Computed values

Formula & Space group & Theory & Result \\
\hline
Sn4GeTe5 & I4 & HSE06 + spin-orbit coupling & undoped conductivity over relaxation time (300 K) 0.0034 ×10¹⁸ per Ω m s; undoped conductivity over relaxation time (600 K) 0.30 ×10¹⁸ per Ω m s; undoped conductivity over relaxation time (900 K) 1.9 ×10¹⁸ per Ω m s \\
CoPS & Pbca & HSE06 + spin-orbit coupling & undoped conductivity over relaxation time (900 K) 0.00011 ×10¹⁸ per Ω m s \\